Task: estimate the PBE+D3 result for Pd2ZrGa [Fm-3m].
Answer: mean atomic volume 16.2 Å³/atom

Q: What does vdW-DF3-opt2 give for WOCl4 (tungsten(VI) oxytetrachloride) [I4, #79]?
A: The computed min. direct gap is 1.90 eV.